DFT results

C16H4N4Cl4 in P-1 / r2SCAN+rVV10 / bulk over shear modulus: 1.93 / longitudinal sound speed: 3.67 km/s / transverse sound speed: 2.03 km/s / mean sound speed: 2.26 km/s / Debye temperature: 292 K / minimum lattice thermal conductivity: 0.81 W/(m K)